DFT results

The reaction O-H* + Mo(NMe2)4 → O-Mo(NMe2)3* + HNMe2 (Mo(NMe2)4 = tetrakis(dimethylamido)molybdenum) at a full inhibitor layer of acetic acid (bound by AcOH + OH* → C2H3O2* + H2O; 3.4 per nm²), less one molecule per cell, on amorphous SiO2 with 4.1 OH/nm² (1.45 nm² supercell, gas pressure 10 Pa) was studied in transition-state theory on r2SCAN+rVV10 (remark: not checked against measurements; from a constrained structure, not a true saddle; one patch of a glass that a learned potential made; the slab has a lower form; with estimated vibrations), where its lg(r_net / s⁻¹) per site, competing pathways excluded, T = 150 °C equals 1.1, its lg(r_net / s⁻¹) per site, competing pathways excluded, T = 250 °C equals -0.1 and its lg(r_net / s⁻¹) per site, competing pathways excluded, T = 350 °C equals -0.8.
Within transition-state theory on ωB97M-V//r2SCAN+rVV10, the reaction N-H* + HfCp(NMe2)3 → N-Hf(C5H5)(NMe2)2* + HNMe2 (HfCp(NMe2)3 = (cyclopentadienyl)tris(dimethylamido)hafnium) at a full inhibitor layer of 2,2,6,6-tetramethyl-3,5-heptanedione (enol) (bound by Hthd + NH2* → C11H19O2* + NH3; 1.7 per nm²) on NH2/NH-terminated amorphous Si3N4 (4.3 NH2/nm², 4.3 NH/nm²) (1.16 nm² supercell, gas pressure 10 Pa) (remark: not checked against measurements; from a constrained structure, not a true saddle; its edge-sharing tetrahedra may be unusually reactive; one patch of a glass that a learned potential made; the final products' energy is unknown; the slab has a lower form; with estimated vibrations) is found to have a lg(r_net / s⁻¹) per site, competing pathways excluded, T = 150 °C of -79.8, a lg(r_net / s⁻¹) per site, competing pathways excluded, T = 250 °C of -65.4 and a lg(r_net / s⁻¹) per site, competing pathways excluded, T = 350 °C of -55.6.